Computed values

| Compound | Symmetry | Case | Method | Remark | Result |
|---|---|---|---|---|---|
| Cu2TlTe2 | I4/mmm | - | r²SCAN+rVV10 | - | magnetization M 0.00 μB per atom |
| Hg3SbO7B | Pna21 | point defect F_O | a hydrogen-like model (on r²SCAN's band mass) | a hydrogen-like estimate | EC − ED of the dopant (HSE06) 0.02 eV; depth of the deepest CTL from the closest band edge (HSE06 hybrid functional) 0.02 eV |
| Zr6FeAl2 | P-62m | (11-21) surface, no spin | DFT (PBEsol) | - | E_surf 1.84 J m⁻² |
| Bi4Pt3Te2 | P3 | - | r²SCAN+rVV10 | - | ρ_calc 12.33 g/cm³; signed distance to the hull of all other phases (positive above) 1 meV/atom; cohesive energy 4.06 eV atom⁻¹; N(EF) 0.41 per eV per atom |